Simulation summary

According to transition-state theory on ωB97M-V//r2SCAN+rVV10, the reaction Hf(NMe2)4 → Hf(NMe2)3* + NMe2* (Hf(NMe2)4 = tetrakis(dimethylamido)hafnium) on OH-terminated amorphous Ta2O5 (4.7 OH nm⁻²) (1.27 nm² supercell, gas pressure 10 Pa) (remark: r2SCAN+rVV10 missed its lab check on sticking probabilities; crowded by its periodic images; one patch of a glass that a learned potential made; the slab has a lower form; with estimated vibrations) has a common logarithm of the forward reaction rate coefficient (per second, from the adsorbed state) at 250 °C of 7.6.
At the transition-state theory on optB88-vdW//r2SCAN+rVV10 level, the reaction [C5H4N]* + HfCp(NMe2)3 → NMe2* + [C5H4N]Hf(C5H5)(NMe2)2* (HfCp(NMe2)3 = (cyclopentadienyl)tris(dimethylamido)hafnium) at a full inhibitor layer of pyridine (bound by pyridine → C5H4N* + ½ H2; 4.7 per nm²) on clean Cu(111) (1.48 nm² supercell, gas pressure 10 Pa) (remark: not checked against measurements; from a constrained structure, not a true saddle; with estimated vibrations) shows a common logarithm of the forward reaction rate coefficient (per second, from the adsorbed state) at 250 °C of -38.3.